At the r2SCAN+D3(BJ) level, C10H6Br2N2O4 in P-1 shows a ΔHf of -0.3 eV atom⁻¹.
At the PET-OMAD-S (machine-learned potential) level, Sn5C in Fmmm shows a ΔHf of 0.7 eV atom⁻¹.
At the PET-OMat-S (machine-learned potential) level, Au7Co in Fm-3m (remark: not the ground state) shows a ΔHf of 0.1 eV atom⁻¹.
According to r²SCAN, YTiAu6 in P1 (P1 order with 67% unlike pairs) has a ΔHf of -0.5 eV atom⁻¹.
At the PET-MAD-S 1.6 (machine-learned potential) level, Sc2S2Te in Immm shows a ΔHf of -2.0 eV atom⁻¹.
According to r²SCAN, ordered HgS0.25Se0.25Te0.5 in Ama2 (remark: doubtful) has a ΔHf of -0.2 eV atom⁻¹.
At the HSE06 level, Ag5Ni in Cmmm (remark: doubtful: it includes the strain energy of another functional's geometry) shows a ΔHf of 0.2 eV atom⁻¹.
At the PET-OMat-S+D3(BJ) (machine-learned potential) level, LaAg2SbTe3S in Pm shows a ΔHf of -0.6 eV atom⁻¹.
At the RPA@PBEsol level, CoMoTiNb in P4mm (remark: doubtful: it includes the strain energy of another functional's geometry) shows a ΔHf of -0.1 eV atom⁻¹.
At the SevenNet-l3i5 (machine-learned potential) level, YC in P63/mmc shows a ΔHf of 0.2 eV atom⁻¹.
According to PET-OMat-S (machine-learned potential), Pd6CoCr in P4/mmm (remark: not the ground state) has a ΔHf of 0.0 eV atom⁻¹.
According to r²SCAN, LaHfNO2 in Pmma has a ΔHf of -3.1 eV atom⁻¹.